Relaxed structures from a DFT study of OH adsorbed on amorphous Ta2O5 with 4.7 OH per nm²

They can include metastable forms and reference structures, such as a clean host or a free molecule. Learned potentials proposed many of the starting structures, and made any amorphous part.

A slab (H13O67Ta24, net moment 1 μB), relaxed in r2SCAN+rVV10 with the first 49 atoms held:
104
Lattice="11.1278 0 0 -0.443 11.4116 0 0 0 29" pbc="T T F"
H 3.724 9.519 5
H 2.882 7.387 5.176
O 2.842 9.295 5.318
O 2.924 6.495 5.567
H 0.595 9.244 5.573
H 1.855 0.684 6.546
O 0.745 9.534 6.479
H 6.773 5.905 6.679
O 9.882 7.999 6.74
O 7.698 6.181 6.752
O 4.599 10.291 6.785
O 2.536 0.328 7.125
O 4.84 5.154 7.054
Ta 2.679 9.712 7.248
Ta 3.183 6.081 7.387
O 7.596 0.341 7.471
O 9.711 10.951 7.577
H 5.228 4.593 7.747
O 1.61 5.16 7.701
O 10.525 2.332 7.774
O 10.202 5.142 7.752
Ta 9.133 6.652 7.841
O 3.209 7.957 7.753
Ta 5.841 0.005 8.033
O 1.934 2.64 7.963
Ta 10.502 9.309 8.037
O 4.866 1.625 8.154
Ta 9.224 1.087 8.33
Ta 0.371 3.85 8.551
O 7.918 2.576 8.663
O 1.227 9.525 8.707
Ta 3.028 1.444 8.814
O 8.508 8.423 8.819
O 3.427 10.754 8.916
O -0.254 7.551 9.128
O 3.652 5.793 9.381
O 8.093 5.995 9.474
O 5.946 4.169 9.618
O 5.814 10.594 9.649
Ta 7.89 4.029 9.814
O 9.86 3.814 9.904
O 9.649 0.663 10.041
O 5.704 8.032 9.97
O 10.435 9.963 10.014
O 1.763 1.004 10.234
O 3.557 2.826 10.165
O 1.224 3.877 10.188
Ta 7.494 7.897 10.373
O 2.809 8.551 10.393
Ta 0.826 8.499 10.523
Ta 4.34 4.617 10.553
Ta 4.387 9.528 10.608
Ta 0.237 0.029 11.212
O 1.187 6.778 11.47
O 7.78 9.404 11.459
O 3.808 11.231 11.508
O -0.06 2.03 11.572
O 7.966 3.489 11.566
Ta 1.924 2.74 11.714
O 1.026 10.031 11.688
O 10.419 8.001 11.792
O 5.391 5.538 11.861
O 2.892 4.668 11.951
O 9.941 5.403 12.022
O 7.749 6.843 12.005
Ta 9.959 3.543 12.059
O 4.814 8.986 12.328
O 3.559 2.357 12.689
O 9.742 11.113 12.704
O 1.658 0.895 12.756
O 0.78 3.906 12.857
Ta 3.526 0.433 13.076
Ta 1.797 5.729 13.225
Ta 9.678 6.918 13.168
Ta 8.229 10.176 13.162
O 6.756 11.336 13.229
Ta 6.51 5.934 13.334
O 2.971 7.2 13.293
O 9.301 3.188 13.74
O 8.766 8.497 13.917
O 0.185 6.493 14.028
O 2.941 10.116 13.983
Ta 4.016 8.565 14.145
O 6.338 4.303 14.217
O 8.358 5.764 14.226
O 5.604 7.206 14.256
O 4.882 0.85 14.428
O 2.537 4.988 14.807
H 3.326 4.453 14.942
O 5.481 9.71 15.045
Ta 6.594 0.415 15.063
Ta 8.058 3.882 15.173
O 8.032 10.753 15.166
O 7.425 2.06 15.312
H 6.112 9.126 15.482
H 10.539 3.807 15.741
O 3.397 7.967 15.846
H 8.449 10.348 15.93
H 3.103 7.087 16.098
O 9.712 4.021 16.182
O 7.314 4.551 16.796
O 6.328 0.121 16.934
H 5.421 10.787 17.32
H 7.856 4.698 17.575

A slab (H13O67Ta24, net moment 1 μB), relaxed in r2SCAN+rVV10 with the first 49 atoms held:
104
Lattice="11.1278 0 0 -0.443 11.4116 0 0 0 29" pbc="T T F"
H 3.724 9.519 5
H 2.882 7.387 5.176
O 2.842 9.295 5.318
O 2.924 6.495 5.567
H 0.595 9.244 5.573
H 1.855 0.684 6.546
O 0.745 9.534 6.479
H 6.773 5.905 6.679
O 9.882 7.999 6.74
O 7.698 6.181 6.752
O 4.599 10.291 6.785
O 2.536 0.328 7.125
O 4.84 5.154 7.054
Ta 2.679 9.712 7.248
Ta 3.183 6.081 7.387
O 7.596 0.341 7.471
O 9.711 10.951 7.577
H 5.228 4.593 7.747
O 1.61 5.16 7.701
O 10.525 2.332 7.774
O 10.202 5.142 7.752
Ta 9.133 6.652 7.841
O 3.209 7.957 7.753
Ta 5.841 0.005 8.033
O 1.934 2.64 7.963
Ta 10.502 9.309 8.037
O 4.866 1.625 8.154
Ta 9.224 1.087 8.33
Ta 0.371 3.85 8.551
O 7.918 2.576 8.663
O 1.227 9.525 8.707
Ta 3.028 1.444 8.814
O 8.508 8.423 8.819
O 3.427 10.754 8.916
O -0.254 7.551 9.128
O 3.652 5.793 9.381
O 8.093 5.995 9.474
O 5.946 4.169 9.618
O 5.814 10.594 9.649
Ta 7.89 4.029 9.814
O 9.86 3.814 9.904
O 9.649 0.663 10.041
O 5.704 8.032 9.97
O 10.435 9.963 10.014
O 1.763 1.004 10.234
O 3.557 2.826 10.165
O 1.224 3.877 10.188
Ta 7.494 7.897 10.373
O 2.809 8.551 10.393
Ta 0.807 8.51 10.516
Ta 4.357 4.664 10.596
Ta 4.4 9.499 10.617
Ta 0.159 0.018 11.26
O 1.24 6.752 11.405
O -0.05 2.03 11.537
O 7.783 9.357 11.479
O 3.78 11.185 11.511
O 8.03 3.521 11.59
Ta 1.967 2.688 11.68
O 10.274 7.976 11.691
O 0.962 9.98 11.747
O 5.401 5.636 11.901
O 7.79 6.685 11.86
Ta 10.05 3.609 11.97
O 2.92 4.605 11.964
O 10.086 5.439 12.065
O 4.771 8.944 12.356
O 3.557 2.268 12.698
O 9.637 11.052 12.659
O 1.602 0.859 12.751
O 0.818 3.847 12.858
Ta 3.453 0.35 13.064
Ta 1.706 5.693 13.203
Ta 9.625 7.054 13.159
O 2.887 7.185 13.174
Ta 8.245 9.911 13.297
O 6.756 11.073 13.294
Ta 6.547 6.16 13.353
O 9.415 3.139 13.729
O 7.866 8.054 13.783
O 0.166 6.498 14.001
H -0.263 9.292 13.963
O 2.801 10.065 13.993
O 8.4 5.64 14.144
Ta 3.871 8.5 14.144
O 9.998 8.901 14.147
O 6.28 4.419 14.166
O 4.823 0.715 14.427
O 5.383 7.136 14.361
Ta 7.968 3.748 14.764
O 2.52 5.061 14.805
H 3.394 4.656 14.852
Ta 6.52 0.255 15.029
O 7.297 1.99 15.049
O 5.302 9.643 15.166
O 7.967 10.582 15.261
H 5.986 9.023 15.449
O 3.106 7.872 15.773
H 2.82 6.965 15.935
H 8.43 10.263 16.039
O 8.402 4.129 16.56
O 6.387 0.192 16.945
H 8.382 3.495 17.281
H 5.595 10.877 17.464

A slab (H13O67Ta24, net moment 1 μB), relaxed in r2SCAN+rVV10 with the first 49 atoms held:
104
Lattice="11.1278 0 0 -0.443 11.4116 0 0 0 29" pbc="T T F"
H 3.724 9.519 5
H 2.882 7.387 5.176
O 2.842 9.295 5.318
O 2.924 6.495 5.567
H 0.595 9.244 5.573
H 1.855 0.684 6.546
O 0.745 9.534 6.479
H 6.773 5.905 6.679
O 9.882 7.999 6.74
O 7.698 6.181 6.752
O 4.599 10.291 6.785
O 2.536 0.328 7.125
O 4.84 5.154 7.054
Ta 2.679 9.712 7.248
Ta 3.183 6.081 7.387
O 7.596 0.341 7.471
O 9.711 10.951 7.577
H 5.228 4.593 7.747
O 1.61 5.16 7.701
O 10.525 2.332 7.774
O 10.202 5.142 7.752
Ta 9.133 6.652 7.841
O 3.209 7.957 7.753
Ta 5.841 0.005 8.033
O 1.934 2.64 7.963
Ta 10.502 9.309 8.037
O 4.866 1.625 8.154
Ta 9.224 1.087 8.33
Ta 0.371 3.85 8.551
O 7.918 2.576 8.663
O 1.227 9.525 8.707
Ta 3.028 1.444 8.814
O 8.508 8.423 8.819
O 3.427 10.754 8.916
O -0.254 7.551 9.128
O 3.652 5.793 9.381
O 8.093 5.995 9.474
O 5.946 4.169 9.618
O 5.814 10.594 9.649
Ta 7.89 4.029 9.814
O 9.86 3.814 9.904
O 9.649 0.663 10.041
O 5.704 8.032 9.97
O 10.435 9.963 10.014
O 1.763 1.004 10.234
O 3.557 2.826 10.165
O 1.224 3.877 10.188
Ta 7.494 7.897 10.373
O 2.809 8.551 10.393
Ta 0.82 8.508 10.519
Ta 4.339 4.617 10.556
Ta 4.388 9.519 10.611
Ta 0.233 0.034 11.215
O 1.167 6.815 11.497
O 7.771 9.407 11.458
O 3.803 11.205 11.52
O -0.051 2.036 11.57
O 7.975 3.498 11.57
Ta 1.938 2.735 11.716
O 1.018 10.033 11.696
O 10.381 8.012 11.756
O 5.387 5.541 11.862
O 2.901 4.644 11.959
O 9.965 5.406 12.021
O 7.743 6.835 11.998
Ta 9.972 3.551 12.055
O 4.809 8.954 12.33
O 3.577 2.316 12.662
O 9.725 11.125 12.699
O 1.648 0.889 12.767
O 0.798 3.901 12.877
Ta 3.511 0.408 13.083
Ta 1.779 5.744 13.2
Ta 9.667 6.93 13.16
Ta 8.216 10.181 13.16
O 6.724 11.316 13.237
Ta 6.513 5.922 13.33
O 3.051 7.096 13.301
O 9.305 3.182 13.736
O 8.755 8.506 13.914
O 0.168 6.571 14.002
O 2.946 10.069 13.979
O 6.351 4.295 14.216
O 8.371 5.753 14.213
Ta 4.04 8.537 14.157
O 5.654 7.212 14.275
O 4.854 0.823 14.447
O 2.334 5.121 14.93
Ta 6.577 0.413 15.071
O 5.459 9.691 15.084
Ta 8.073 3.873 15.156
O 8.011 10.749 15.168
O 7.413 2.055 15.302
H 1.797 4.492 15.424
H 6.131 9.113 15.466
O 3.367 7.875 15.813
H 3.023 6.982 15.945
H 8.446 10.366 15.933
O 9.63 4.016 16.27
H 6.262 4.726 16.727
O 7.213 4.585 16.75
O 6.323 0.128 16.944
H 9.543 4.426 17.135
H 5.429 10.787 17.332

A slab (H13O67Ta24, net moment 1 μB), relaxed in r2SCAN+rVV10 with the first 49 atoms held:
104
Lattice="11.1278 0 0 -0.443 11.4116 0 0 0 29" pbc="T T F"
H 3.724 9.519 5
H 2.882 7.387 5.176
O 2.842 9.295 5.318
O 2.924 6.495 5.567
H 0.595 9.244 5.573
H 1.855 0.684 6.546
O 0.745 9.534 6.479
H 6.773 5.905 6.679
O 9.882 7.999 6.74
O 7.698 6.181 6.752
O 4.599 10.291 6.785
O 2.536 0.328 7.125
O 4.84 5.154 7.054
Ta 2.679 9.712 7.248
Ta 3.183 6.081 7.387
O 7.596 0.341 7.471
O 9.711 10.951 7.577
H 5.228 4.593 7.747
O 1.61 5.16 7.701
O 10.525 2.332 7.774
O 10.202 5.142 7.752
Ta 9.133 6.652 7.841
O 3.209 7.957 7.753
Ta 5.841 0.005 8.033
O 1.934 2.64 7.963
Ta 10.502 9.309 8.037
O 4.866 1.625 8.154
Ta 9.224 1.087 8.33
Ta 0.371 3.85 8.551
O 7.918 2.576 8.663
O 1.227 9.525 8.707
Ta 3.028 1.444 8.814
O 8.508 8.423 8.819
O 3.427 10.754 8.916
O -0.254 7.551 9.128
O 3.652 5.793 9.381
O 8.093 5.995 9.474
O 5.946 4.169 9.618
O 5.814 10.594 9.649
Ta 7.89 4.029 9.814
O 9.86 3.814 9.904
O 9.649 0.663 10.041
O 5.704 8.032 9.97
O 10.435 9.963 10.014
O 1.763 1.004 10.234
O 3.557 2.826 10.165
O 1.224 3.877 10.188
Ta 7.494 7.897 10.373
O 2.809 8.551 10.393
Ta 0.825 8.499 10.523
Ta 4.34 4.617 10.553
Ta 4.387 9.528 10.608
Ta 0.237 0.029 11.212
O 1.192 6.777 11.469
O 7.78 9.404 11.458
O 3.808 11.231 11.508
O -0.06 2.03 11.572
O 7.966 3.491 11.567
Ta 1.924 2.739 11.714
O 1.027 10.032 11.688
O 10.419 8.002 11.791
O 5.392 5.538 11.861
O 2.893 4.667 11.951
O 9.944 5.404 12.021
O 7.75 6.842 12.005
Ta 9.96 3.544 12.058
O 4.814 8.985 12.327
O 3.56 2.356 12.689
O 9.743 11.112 12.704
O 1.658 0.895 12.756
O 0.781 3.906 12.858
Ta 3.526 0.433 13.076
Ta 1.798 5.728 13.226
Ta 9.679 6.92 13.165
Ta 8.229 10.176 13.162
O 6.758 11.337 13.228
Ta 6.511 5.934 13.334
O 2.972 7.199 13.291
O 9.302 3.188 13.74
O 8.764 8.496 13.918
O 0.187 6.495 14.026
O 2.941 10.116 13.984
Ta 4.017 8.565 14.145
O 6.338 4.305 14.22
O 8.359 5.763 14.224
O 5.605 7.207 14.255
O 4.883 0.849 14.428
O 2.538 4.987 14.808
H 3.328 4.453 14.944
O 5.482 9.71 15.043
Ta 6.595 0.416 15.062
Ta 8.06 3.883 15.172
O 8.032 10.752 15.166
O 7.425 2.061 15.311
H 6.113 9.126 15.479
H 10.54 3.803 15.738
O 3.399 7.965 15.846
H 8.45 10.347 15.93
H 3.111 7.083 16.099
O 9.714 4.021 16.181
O 7.317 4.553 16.796
O 6.331 0.121 16.933
H 5.426 10.787 17.322
H 7.86 4.698 17.575

A slab (H13O67Ta24, net moment 1 μB), relaxed in r2SCAN+rVV10 with the first 49 atoms held:
104
Lattice="11.1278 0 0 -0.443 11.4116 0 0 0 29" pbc="T T F"
H 3.724 9.519 5
H 2.882 7.387 5.176
O 2.842 9.295 5.318
O 2.924 6.495 5.567
H 0.595 9.244 5.573
H 1.855 0.684 6.546
O 0.745 9.534 6.479
H 6.773 5.905 6.679
O 9.882 7.999 6.74
O 7.698 6.181 6.752
O 4.599 10.291 6.785
O 2.536 0.328 7.125
O 4.84 5.154 7.054
Ta 2.679 9.712 7.248
Ta 3.183 6.081 7.387
O 7.596 0.341 7.471
O 9.711 10.951 7.577
H 5.228 4.593 7.747
O 1.61 5.16 7.701
O 10.525 2.332 7.774
O 10.202 5.142 7.752
Ta 9.133 6.652 7.841
O 3.209 7.957 7.753
Ta 5.841 0.005 8.033
O 1.934 2.64 7.963
Ta 10.502 9.309 8.037
O 4.866 1.625 8.154
Ta 9.224 1.087 8.33
Ta 0.371 3.85 8.551
O 7.918 2.576 8.663
O 1.227 9.525 8.707
Ta 3.028 1.444 8.814
O 8.508 8.423 8.819
O 3.427 10.754 8.916
O -0.254 7.551 9.128
O 3.652 5.793 9.381
O 8.093 5.995 9.474
O 5.946 4.169 9.618
O 5.814 10.594 9.649
Ta 7.89 4.029 9.814
O 9.86 3.814 9.904
O 9.649 0.663 10.041
O 5.704 8.032 9.97
O 10.435 9.963 10.014
O 1.763 1.004 10.234
O 3.557 2.826 10.165
O 1.224 3.877 10.188
Ta 7.494 7.897 10.373
O 2.809 8.551 10.393
Ta 0.825 8.515 10.519
Ta 4.329 4.612 10.553
Ta 4.393 9.518 10.63
Ta 0.22 0.028 11.225
O -0.055 2.033 11.532
O 1.244 6.816 11.476
O 7.757 9.373 11.492
O 3.793 11.197 11.521
O 8.014 3.548 11.596
Ta 1.953 2.713 11.72
O 1.028 10.042 11.69
O 10.386 8.034 11.753
O 10.039 5.435 11.946
O 5.396 5.512 11.869
Ta 10.054 3.59 11.987
O 2.915 4.634 11.962
O 7.758 6.807 11.975
O 4.81 8.95 12.34
O 3.557 2.291 12.668
O 9.714 11.118 12.706
O 1.609 0.892 12.767
O 0.803 3.884 12.863
Ta 3.467 0.355 13.09
Ta 9.71 6.938 13.119
Ta 1.854 5.767 13.223
Ta 8.206 10.177 13.201
O 6.74 11.327 13.201
Ta 6.545 5.932 13.296
O 3.075 7.105 13.346
O 9.416 3.163 13.741
O 8.753 8.447 13.918
O 0.196 6.559 13.985
O 2.878 10.04 13.96
O 8.384 5.679 14.138
O 6.319 4.268 14.237
O 5.725 7.221 14.236
Ta 4.136 8.622 14.239
O 4.799 0.799 14.434
Ta 7.996 3.666 14.881
O 2.41 5.053 14.91
Ta 6.477 0.211 15.076
O 5.389 9.763 15.051
O 7.399 1.95 15.223
O 7.966 10.628 15.192
H 2.031 4.278 15.334
H 8.035 7.965 15.644
O 3.48 7.849 15.85
H 3.094 6.969 15.938
H 8.032 9.909 15.859
H 6.724 8.216 16.35
O 7.677 8.224 16.509
O 8.526 4.226 16.595
H 8.577 5.131 16.918
O 6.304 0.177 16.968
H 5.67 10.873 17.576
